DFT results

1. CuAu-ordered GaAs0.5P0.5: r2SCAN shear modulus μ 53 GPa, modulus of elasticity in tension 130 GPa
2. trigonal NaAlPH (#156): r2SCAN+rVV10 shear modulus μ 29 GPa, modulus of elasticity in tension 71 GPa
3. rhombohedral BiAlO3 (R3c): r2SCAN shear modulus μ 72 GPa, modulus of elasticity in tension 183 GPa
4. tetragonal Y2PdSb2 (#115): r2SCAN+rVV10 shear modulus μ 41 GPa, modulus of elasticity in tension 106 GPa